Computed values

compound & space group & theory & remark & mixing energy relative to Al2Ge2O7 and Ga2Ge2O7 in the C2/c structure [meV atom⁻¹] \\
\hline
AlGaGe2O7 & Cc, no. 9 & TPSS & doubtful: it includes the strain energy of another functional's geometry & 1.106 \\